Calculated properties

N at the Σ3 symmetric tilt boundary with (112) boundary plane and [1-10] tilt axis in fcc Cu, most stable interstitial segregation site, A = 0.63 nm² per solute atom
functional: DFT-r2SCAN
remark: this method missed its lab check
ΔE_seg from a bulk Cu interstitial site (negative = attractive): -0.39 eV